First-principles data

| compound | symmetry | case | functional | tensile surface stress averaged over directions [N/m] |
|---|---|---|---|---|
| Nb3Rh(1 1 1) surface | No. 223 | top layer a half layer of Rh, then 3 Nb | DFT-r2SCAN | 2.7 |
| Ti2PdC | P63/mmc | (10-10) surface, ending in Pd (out of Ti2Pd) over 2 Ti (out of Ti2Pd) and 2 C | DFT-r2SCAN | 1.7 |